First-principles data

* non-crystalline In–Ga–Zn oxide with [In]:[Ga]:[Zn] = 3:2:1, O atom (bonded to 1 In, 1 Ga and 1 Zn; to 2 In, 1 Ga and 1 Zn without the defect; 3.60 Å from the defect) at interstitial H (charge -1; as a hydroxyl; nearest metals Zn at 2.6 Å, Ga at 2.6 Å, In at 2.8 Å, Ga at 2.9 Å and Zn at 3.3 Å): DFT-r2SCAN (remark: such values missed their lab check; a learned potential made the glass; metals trap two of the electrons, and in HSE06 such forms are almost never as stable as charge +1; includes a lasting rearrangement of the glass) quadrupole coupling C_Q of ¹⁷O 4.94 MHz, field-gradient asymmetry η 0.36
* clean tungsten (110) surface, reaction [C4H7O]* + Hf(NEtMe)4 → NEtMe* + [C4H7O]Hf(NEtMe)3* (Hf(NEtMe)4 = tetrakis(ethylmethylamido)hafnium) at a full inhibitor layer of butanal (bound by butanal → C4H7O* + ½ H2; 4.0 per nm²), in-plane cell area 1.48 nm², pressure of the gas 10 Pa: transition-state theory on optB88-vdW//r²SCAN+rVV10 (remark: not checked against measurements; from a constrained structure, not a true saddle; the top may be a constrained point on the way into the layer; with estimated vibrations) log10 of the rate constant of the reaction from the adsorbed state in s⁻¹ (250 °C) -28.5
* H elimination from adsorbed cyclo[CCHCHCHCH] to adsorbed cyclo[CCCHCHCH] plus adsorbed H on the Si-terminated NbSi₂(10-12) surface: rev-vdW-DF2 (remark: this method missed its lab check; the surface itself rearranges) activation barrier from the adsorbed reactant 1.01 eV
* gas-phase dissociative ionization e⁻ + FeCpCl(CO)2 → FeCp(CO)2⁺ + Cl + 2 e⁻: B2GP-PLYP-D3(BJ)//ωB97X-D3(BJ) (remark: not checked against measurements) thermochemical threshold energy at 0 K 10.29 eV
* the gas-phase dissociative electron attachment e⁻ + HfHF3 → HfF3 + H⁻: CCSD(T)//ωB97X-D3(BJ) (remark: not checked against measurements) thermochemical threshold energy at 0 K 2.68 eV
* gas-phase dissociation GaH2(NHMe) → GaH2 + NHMe: PBE0-D3(BJ)//ωB97X-D3(BJ) (remark: not checked against measurements) bond dissociation energy at 0 K 3.54 eV
* Pb on W's site in free-standing monolayer 2H-WS2: rev-vdW-DF2 (remark: the same atoms are lower as another defect; a lower bound, as the guest's own compounds aren't counted; not checked against measurements) formation energy when neutral (W-rich, with Pb from fcc Pb) 6.80 eV, formation energy when neutral (S-rich, with Pb from fcc Pb) 4.31 eV
* an isolated pair of neutral He and Mg atoms, lowest electronic state found, head-on collision, by centre-of-mass energy: scalar-relativistic r²SCAN (remark: not checked against measurements) distance of closest approach (at 1000 eV) 0.1528 Å, distance of closest approach (at 3000 eV) 0.0742 Å
* one He atom on free-standing graphene with a divacancy whose 4 rim atoms are replaced by O, physisorbed: r²SCAN+rVV10 distance from the sheet's mid-plane 2.47 Å, lateral distance from the defect's centre 0.04 Å, Bader charge of He 0.00 e, shortest distance from the guest He to the sheet's O 3.10 Å, shortest distance from the guest He to the sheet's C 3.54 Å, largest displacement of an atom of the sheet 0.00 Å
* interstitial H in amorphous In-Ga-Zn-O with an In:Ga:Zn atomic ratio of 2:3:1, N = 174 atoms, sample 6, E_F − E_CBM = 0, with respect to ½H₂: DFT-r2SCAN (remark: a learned potential made the glass; not checked against measurements; includes a lasting rearrangement of the glass) formation energy at the most stable site (charge -1, as a hydroxyl beside two trapped electrons) -0.28 eV
* F-covered α-cristobalite SiO₂(101), 4.9 F per nm², ligand transfer F* + SiCl(CH3)3 → Cl* + SiF(CH3)3, which hands Cl to a top Si atom (originally bonded to 3 O and 1 F), A = 1.63 nm² per surface cell: r²SCAN+rVV10 Bader charge of the reacting F atom at the transition state -0.90 e, Bader charge of the reacting Cl atom at the transition state -0.73 e
* gaseous GaH2(SMe)⁺, doublet, cation of: dihydrido(methanethiolato)gallium: ωB97X-D3(BJ) zero-point energy 1.408 eV, lowest harmonic wavenumber 17 cm-1, highest harmonic wavenumber 3193 cm-1